Computed values

When HfRh5As (#123) is calculated with DFT-r2SCAN, the bulk modulus is 223 GPa. We ran r2SCAN+U on Ca2TiMoO6 (#2) and found that its mean Bader charge on calcium atoms is 1.60 e, its mean Bader charge on titanium atoms is 2.37 e, its mean Bader charge on molybdenum atoms is 2.35 e and its mean Bader charge on oxygen atoms is -1.32 e.